{"formula": "Rh", "sg": "Fm-3m", "case": "in tension along [111], other stresses relaxed", "xc": "r²SCAN", "remark": "run without spin, though a magnetic state lies lower at the highest stress; past the first instability in r2SCAN", "d_min(Rh–Rh) at peak stress (neighbor pairs of the unstrained lattice) [Å]": 2.61, "largest separation of initially neighboring rhodium atoms at the highest stress reached [Å]": 3.03}
{"formula": "B31 rhodium silicide", "xc": "rev-vdW-DF2", "minimum Rh-Rh distance [Å]": 2.851, "d_min(Rh-Si) [Å]": 2.422, "minimum Si-Si distance [Å]": 2.687}